polar orthorhombic HfO2 (Pca21, No. 29), Y substitutional on Hf next to a C substitutional on O (Y(Hf)–C(O)), charge 0, spin 1/2, on the O site with 4 Hf at a mean 2.18 Å, about C1 symmetry, nucleus: O with 3 Hf at 2.04 to 2.14 Å, 2.68 Å from the atom with the most spin
functional: r2SCAN on HSE06 geometries
remark: the electron may be partly the host's own
quadrupole coupling eQVzz/h of ¹⁷O: 1.48 MHz
net spin on the atom (in its Voronoi cell): 0.039 electrons

ferroelectric Pca2_1 Hf0.5Zr0.5O2(001) film sandwiched between W(110) electrodes under short-circuit conditions, 8 cation planes thick, ordered alloy, bcc W strained to fit the film, abrupt single-domain model, polarization counted from cubic fluorite, with Ti in place of the metal of the electrode's first plane at its top interface, polarized away from the top interface, planes counted from the interface that the polarization points away from
functional: r2SCAN+rVV10
remark: not checked against measurements
mean cation Bader charge in cation plane 7: 2.66 e
mean cation Bader charge in cation plane 8: 2.27 e

oxygen vacancy near the a-La2O3/a-SiO2 interface, d = 1.6 Å from interface 1 into a-SiO2, local coordination 2 × Si, E_F = E_V (a-La2O3), μ ref. O2 molecule
functional: HSE
remark: one site in one model; the defect moves or rebonds away from this site; not converged with the cell's size; not checked against measurements
formation energy (charge +2): 0.46 eV

β-Ga2O3 (C2/m), Li on Ga's site next to N on O's site, charge 0, spin 1/2, on the O site with 3 Ga at a mean 1.91 Å and the Ga site with 6 O at a mean 2.00 Å, about C1 symmetry, nucleus: Ga with 4 O at 1.80 to 1.96 Å, 2.78 Å from the atom with the most spin
functional: HSE
remark: the isotropic part lacks core polarization
principal ⁶⁹Ga hyperfine value (smallest in size): -9.23 MHz
principal ⁶⁹Ga hyperfine value (middle in size): -11.6 MHz
principal ⁶⁹Ga hyperfine value (largest in size): -13.0 MHz

Re adatom on a free-standing 1H-WS2 monolayer with two neighbouring V_S2 column vacancies, top and bottom S missing in each, relaxed adsorption geometry
functional: r2SCAN+rVV10
Bader charge of Re: -0.06 e
Hirshfeld moment of Re: 0.80 μB
net spin moment: 1 μB
shortest Re-W distance: 2.35 Å
shortest Re-S distance: 2.39 Å

the transition state of the gas-phase protolysis Sc(Me-amd)Cp2 + CH3OH → Sc(CH3O)Cp2 + HMe-amd, singlet path; HMe-amd: N,N'-dimethylacetamidine, Me-amd: N,N'-dimethylacetamidinate
functional: ωB97X-D3(BJ)
H-N distance (forming bond): 1.69 Å
H-N Mayer bond order (forming bond): 0.07

the reaction dmap* → CH3N(CH3)CH2C(CH3)O* + H* on Al/Cu-terminated θ-CuAl2(101), dmap: 1-dimethylamino-2-propoxide
functional: harmonic transition-state theory on optB88-vdW//rev-vdW-DF2
remark: the same calculation in rev-vdW-DF2 missed its lab check on barriers; the barrier may be too low, as DFT didn't follow the whole path
log10 of the forward rate constant in s⁻¹ (200 °C): -3.2
log10 of the forward rate constant in s⁻¹ (300 °C): -0.3
log10 of the forward rate constant in s⁻¹ (400 °C): 1.7
log10 of the backward rate constant in s⁻¹ (300 °C, per site at unit coverages): 5.7

low-density amorphous structure of InGaZnO4 at 4.75 grams per cubic centimetre, mean spectrum of 8 random O atoms, quenched, defect-free, sample ID 5, 1 eV broadening applied, energy calibrant: measured ZnO peak
functional: r2SCAN with half a core hole
remark: not checked against measurements; a learned potential made the glass
peak cross-section of the O K-edge absorption (the only peak): 1.18 Mb

MoO2Cl2 adsorbed on bare GaP(110), coverage 0.80 per nm², intact
functional: RPBE-D3//r2SCAN+rVV10
remark: the same calculation in r2SCAN+rVV10 missed its lab check
adsorption energy (negative if bound): -1.40 eV

PtAl2 (Fm-3m, No. 225), vacancy-mediated migration of In, substitutional on the Al site, paired with an Al vacancy, chemical potentials limited by the elemental phases or spontaneous vacancy formation, competing compounds neglected
functional: RPBE on r2SCAN geometries
remark: the same calculation in r2SCAN missed its lab check; diffusion in real samples may be far faster
activation energy of diffusion with equilibrium vacancies (Pt-rich): 1.49 eV
activation energy of diffusion with equilibrium vacancies (Al-rich): 2.81 eV

amorphous phase of In-Ga-Zn-O with 1:3:2 cation stoichiometry, Ga atom (bonded to 4 O; 3.55 Å from the defect) at an O vacancy (charge +2; the missing O was bonded to 1 In, 1 Ga and 2 Zn; nearest metals Ga at 1.9 Å, Zn at 2.3 Å, Zn at 2.3 Å, In at 2.8 Å and Zn at 3.4 Å)
functional: HSE06 on r2SCAN geometries
remark: such values missed their lab check; a learned potential made the glass
quadrupole coupling C_Q of ⁷¹Ga: -14.3 MHz

amorphous phase of In-Ga-Zn-O with 2:1:3 cation stoichiometry, O atom (bonded to 1 In, 1 Ga and 1 Zn at 1.81 to 2.12 Å), quenched sample no. 7, free of defects
functional: HSE06 on r2SCAN geometries
remark: such values missed their lab check; a learned potential made the glass
quadrupole coupling C_Q of ¹⁷O: 5.74 MHz

non-crystalline In-Zn oxide of metal composition In:Zn = 1:5, O atom (neighbours Zn at 1.95 Å (which has 4 O), Zn at 2.02 Å (5 O), Zn at 2.06 Å (5 O), In at 2.29 Å (4 O); 2.26 Å from the defect) at an O vacancy with one H 4.0 Å away (charge -1; as H on metal; the missing O was bonded to 4 Zn; the metals nearest to the vacant site are In at 1.9 Å, Zn at 2.0 Å, Zn at 2.0 Å, Zn at 2.0 Å and In at 3.2 Å)
functional: HSE06 ΔSCF on r2SCAN geometries
remark: not checked against measurements; a learned potential made the glass; it may ionize in a larger cell; metals trap two of the electrons, and in HSE06 such forms are almost never as stable as charge +1; without the cell's charged background, about 0.2 eV higher per unit of positive charge
core-level O 1s binding-energy shift (relative to its element's mean in the defect-free film): -0.83 eV

non-crystalline In-Zn oxide of metal composition In:Zn = 5:1, O atom (neighbours In at 2.13 Å (which has 5 O), In at 2.16 Å (5 O), In at 2.28 Å (6 O), In at 2.38 Å (5 O); 2.61 Å from the defect) at interstitial H (charge -1; as H on metal; nearest metals In at 1.9 Å, In at 1.9 Å, In at 2.3 Å, In at 3.0 Å and Zn at 3.6 Å)
functional: HSE06 on r2SCAN geometries
remark: such values missed their lab check; a learned potential made the glass; usually not the lowest form at this charge
quadrupole coupling C_Q of ¹⁷O: 3.30 MHz
field-gradient asymmetry η: 0.13

Ni (Fm-3m, No. 225), freestanding (100) thin film (t = 1.73 nm), 10-atomic-layer-thick film
functional: GGA-PBEsol
remark: not checked against measurements
excess energy over the bulk crystal (0 K): 0.196 eV/atom
excess energy per nominal surface area (0 K): 2.62 J/m²

non-crystalline Ga-Zn oxide of metal composition Ga:Zn = 1:1, Zn atom (bonded to 4 O; to 5 O without the defect; 2.70 Å from the defect) at an O vacancy (charge +2; the missing O was bonded to 1 Ga and 3 Zn; nearest metals Ga at 2.2 Å, Zn at 2.7 Å, Zn at 2.8 Å, Zn at 2.8 Å and Zn at 3.1 Å)
functional: r²SCAN
remark: such values missed their lab check; a learned potential made the glass; includes a lasting rearrangement of the glass
quadrupole coupling C_Q of ⁶⁷Zn: -16.8 MHz
field-gradient asymmetry η: 0.44

gaseous Mo((CH3)3CNH)I3
functional: ωB97M-V//ωB97X-D3(BJ)
ground-state spin multiplicity: 3

Ni3Si (Pm-3m, No. 221), Ta dissolved, chemical-potential range limited by precipitation of the pure elements or by vacancies forming spontaneously, without other compounds as competing phases
functional: RPBE on r2SCAN geometries
remark: not checked against measurements; a lower, disordered structure isn't counted; this route is in doubt
equilibrium activation energy of diffusion as an interstitial, from its most stable site (Ni-rich): 6.42 eV
equilibrium activation energy of diffusion as an interstitial, from its most stable site (Si-rich): 5.00 eV

P21/c monoclinic phase of ZrO2 with C dopants at 1.56% of anion sites and charge-neutralizing O vacancies at 1.56% of sites, fully relaxed Zr32CO62 supercell
functional: HSE
remark: not checked against measurements
shortest edge of the pseudocubic cell: 5.158 Å
middle edge of the pseudocubic cell: 5.200 Å
longest edge of the pseudocubic cell: 5.330 Å

slab model of the tetragonal ZrO2 (101) surface (P42/nmc, free-standing, 6 cation layers), (hkl) on the 3.6 × 3.6 × 5.2 Å cell, 2 H2O taken up per face, 2 Al replacing Zr plus 1 O vacancy per 45 Å² in-plane cell, dopants in the mid-film layers
functional: one-shot HSE06 on r2SCAN+rVV10 orbitals and geometries
remark: not checked against measurements; the doped film is only metastable
solution energy (taking up corundum and giving off monoclinic ZrO2): 1.138 eV per Al

2×1-reconstructed Si(100) with each dimer atom terminated by one H, reaction Si-H* + Co(iPr-amd)2 → Si-Co(iPr-amd)* + HiPr-amd (ligand exchange on a hydrogen-ended surface; iPr-amd = N,N'-diisopropylacetamidinato), surface cell area 1.18 nm²
functional: rev-vdW-DF2//r2SCAN+rVV10
remark: not checked against measurements
desorption energy of the gaseous product: 1.38 eV

diamond(001)-2x1, H-covered except at the site, reaction NH2* → NH* + H* (decomposition of an adsorbed fragment; the group's H moves to a surface C atom that is bonded to its site) at the two atoms of one dimer (C-NH2 and bare C), surface cell area 1.01 nm²
functional: ωB97M-V//r2SCAN+rVV10
remark: not checked against measurements
reaction energy: -0.31 eV

wurtzite GaN (P63mc), Li on Ga's site next to S on N's site, net spin 2 μB at charge +1 and 1 μB at charge 0
functional: HSE
mass-weighted displacement ΔQ between the charge states (+1/0): 1.84 amu^½ Å
largest displacement of an atom between the charge states (+1/0): 0.18 Å

Ta4N3 (I4/mmm), In on N's site, vacancy-ordered rock-salt structure, the lowest of the inequivalent sites
functional: PBEsol on r2SCAN geometries
remark: not checked against measurements
solution energy (against bulk In and N2): 10.69 eV

SiO2 (amorphous, surface OH: 4.1 nm⁻²), band of the Si-O stretch of OH bonded to Si (mixed with the motion of the slab's own bonds; 4 modes per cell) at the reacting site after the step O-H* + SiMe3(NEt2) → O-SiMe2(NEt2)* + CH4, 1.5 nm² supercell
functional: r2SCAN+rVV10
remark: such values missed their lab check in r2SCAN+rVV10; one small patch, and a learned potential made the glass; the product may have lower forms
harmonic wavenumber of the band's lowest mode: 928 cm-1
harmonic wavenumber of the band's highest mode: 1004 cm-1
harmonic wavenumber (as seen by a field normal to the surface): 987 cm-1
harmonic wavenumber (as seen by a field parallel to the surface): 955 cm-1

uncoated RuAl(110) substrate, ordered monolayer of the amine C8H19N (R-NH2 → RNH2*, R = octyl), packing density 5.32 molecules/nm², 2 per supercell
functional: rev-vdW-DF2
remark: this kind of calculation missed its lab check; r2SCAN+rVV10's magnetism here may be an artefact; such changes were mostly too negative; its size may be too small, as electrons may leak into the layer
change in work function on coating: -3.15 eV

water-mediated cleavage of the Si-O bond of Si(CF3)(OH)2-OSiH3 in the aqueous phase (cluster stand-in for a low-k film or silane monolayer), neat H₂O, associative path, 3 added explicit H₂O
functional: ωB97M-V/C-PCM//B3LYP-D4
remark: this method missed its lab check; in ωB97M-V/SMD it lies below a neighboring minimum, so is no barrier from that side
Gibbs energy of the second transition state relative to the separated reactants (H transfer, 25 °C): 42.5 kJ/mol
Gibbs energy of the third transition state relative to the separated reactants (H transfer, 25 °C): 45.9 kJ/mol

CH3 adsorbed on Ru(0001) precovered with 5.9 CO per nm², 1.02 nm² cell
functional: r2SCAN+rVV10//rev-vdW-DF2
remark: the same calculation in rev-vdW-DF2 missed its lab check on clean surfaces
adsorption energy (negative if bound): -2.46 eV
change in adsorption energy from the clean surface (positive if weaker): 0.01 eV

sapphire (Al2O3), Zr substitutional on Al next to a Hf substitutional on Al (Zr(Al)–Hf(Al)), charge +1, spin 1/2, about C3 symmetry, nucleus: Hf with 6 O at 2.00 to 2.13 Å, part of the defect, 2.75 Å from the atom with the most spin
functional: r2SCAN on HSE06 geometries
remark: hardly checked against measurements for such a metal; the orbital term is left out, and may be large; the isotropic part lacks core polarization
isotropic ¹⁷⁷Hf hyperfine coupling a: 1.79 MHz
axial ¹⁷⁷Hf hyperfine coupling b (A∥ = a + 2b): 3.27 MHz

hexagonal La2O3 (P-3m1, No. 164), native O interstitial next to H in an interstitial position (O(i)–H(i)), charge +1, at a 6-fold site of O, C1 symmetry, local vibrational mode: the highest of 4, mainly a stretch of O-H
functional: r²SCAN
remark: the neighbours' giving way would lower it by roughly 3%
anharmonic fundamental wavenumber (along this mode alone): 3273 cm-1
anharmonic first-overtone wavenumber: 6271 cm-1
anharmonic fundamental wavenumber (with D in place of H): 2438 cm-1
anharmonic H/D wavenumber ratio: 1.343
anharmonic change of the wavenumber (from the harmonic one): -7.0 %

bare NiAl (110) substrate, surface Al atom (bonded to 6 Ni and 2 Al, and to O of the adsorbate; 0.2 Å above the adsorbate-free surface's top heavy atom) beside intact adsorbed WOCl4, surface coverage 1.08 nm⁻²
functional: r2SCAN+rVV10
remark: partly dissociated, with a bond stretched by over 18%
shortest bond length Al-Ni: 2.46 Å
longest bond length Al-Ni: 2.65 Å
shortest bond length Al-Al: 2.86 Å
longest bond length Al-Al: 2.91 Å
bond length Al-O (to the adsorbate): 1.92 Å

adsorbate-free Si0.5Ge0.5(100)-p(2×2) (buckled dimers), etch step (*Ge)2(*SiF)GeF → the surface without it + GeF2(g) (GeF2 leaving, with its neighbour's F; once the site has reacted with 1 F2), 1.22 nm² supercell
functional: HSE06-D3(BJ)//r2SCAN+rVV10
remark: its k-points omit Γ, so the gap may be too wide; one random arrangement of the alloy
calculated gap of the thin slab with its surface states (before the step): 1.04 eV
highest occupied level of the slab (before the step, relative to vacuum): -5.90 eV
lowest unoccupied level of the slab (before the step, relative to vacuum): -4.86 eV